a dielectric-dependent hybrid + SOC predicts that β-AlGaO3/β-Ga2O3 on β-Ga2O3(−201) has an electron barrier from the first layer into the second of -0.850 eV, a calculated first layer's gap of 6.054 eV and a calculated second layer's gap of 5.050 eV.
HSE06 + SOC predicts that the AlAs0.5625Sb0.4375/In0.625Ga0.375As interface (substrate: InP(110)) has an electron barrier from the first layer into the second of -0.875 eV, a hole barrier from the first layer into the second of -0.137 eV, a calculated first layer's gap of 1.565 eV and a calculated second layer's gap of 0.553 eV.
a dielectric-dependent hybrid + SOC predicts that LaGa0.5Sc0.5O3/YScO3 on YScO3(001) (remark: this method failed a lab check: barrier for electrons) has an electron barrier from the first layer into the second of 0.063 eV.
HSE06 + SOC gives the Zn0.1875Mg0.8125Se/ZnTe interface (substrate: InP(001)) an electron barrier from the first layer into the second of 0.581 eV, a hole barrier from the first layer into the second of -1.780 eV, a calculated first layer's gap of 3.220 eV and a calculated second layer's gap of 2.021 eV.
HSE06 + SOC gives the Al0.8125Ga0.1875P/AlAs0.375P0.625 interface (substrate: Al0.8125Ga0.1875P(110)) an electron barrier from the first layer into the second of -0.100 eV, a hole barrier from the first layer into the second of -0.246 eV, a calculated first layer's gap of 2.244 eV and a calculated second layer's gap of 1.897 eV.
HSE06 + SOC predicts that the InAs0.5P0.5/In0.5625Ga0.4375As interface (substrate: InP(001)) has an electron barrier from the first layer into the second of -0.095 eV, a hole barrier from the first layer into the second of -0.138 eV, a calculated first layer's gap of 0.834 eV and a calculated second layer's gap of 0.601 eV.
HSE06 + SOC predicts that Zn0.6875Cd0.3125S0.8125Te0.1875/Hg0.4375Zn0.5625S on ZnSe(001) has an electron barrier from the first layer into the second of -0.689 eV, a hole barrier from the first layer into the second of 0.312 eV, a calculated first layer's gap of 2.096 eV and a calculated second layer's gap of 1.719 eV.
a dielectric-dependent hybrid + SOC gives the β-Al0.25Ga1.75O3/β-AlGaO3 interface (substrate: β-AlGaO3(001)) an electron barrier from the first layer into the second of 0.786 eV, a calculated first layer's gap of 5.453 eV and a calculated second layer's gap of 6.349 eV.